monoclinic HfS4Sn (space group C2/m, monoclinic), arsenic atom occupying a sulfur lattice site (next to 2 Hf and 1 Sn), 1-in-24 replacement
functional: r2SCAN+rVV10
net spin magnetic moment per cell: 1.005 μB
highest spin moment of any atom: 0.436 μB

hexagonal diamond Si, cobalt on a lattice site, 1-in-36 replacement
functional: TASK
remark: doubtful
net spin magnetic moment per cell: 1 μB
highest spin moment of any atom: 0.997 μB

rhombohedral Bi2CaO6Ru (space group R3, rhombohedral), neutral interstitial fluorine atom, 30-atom supercell
functional: HISS
net spin magnetic moment per cell: 7 μB
highest spin moment of any atom: 1.847 μB

MgY2O4 (space group Imma), neutral Mg-on-Y antisite (6-fold site), 28-atom cell
functional: DFT (PBEsol)
remark: doubtful: the moment doesn't fit the electron count, so bands are partly filled on this k-mesh
net spin magnetic moment per cell: 0.863 μB
highest spin moment of any atom: 0.084 μB

monoclinic BrCaO (space group C2/m, monoclinic), neutral calcium vacancy, 24-atom supercell
functional: TM
net spin magnetic moment per cell: 2 μB
highest spin moment of any atom: 0.303 μB

chalcopyrite CuInS2 (space group I-42d, tetragonal), nickel atom occupying an indium lattice site, 1-in-10 replacement
functional: HLE16
net spin magnetic moment per cell: 2.999 μB
highest spin moment of any atom: 1.205 μB

wolframite-type GaTaO4 (space group P2/c), Ni substituting for Ga, 25% Ni
functional: DFT (r2SCAN)
net spin magnetic moment per cell: 3 μB
highest spin moment of any atom: 2.017 μB

Cd2SSe (space group I212121), Sb substituting for S (site 1 of 2), 1 in 8
functional: DFT (PBEsol)
remark: doubtful
net spin magnetic moment per cell: 0.116 μB
highest spin moment of any atom: 0.034 μB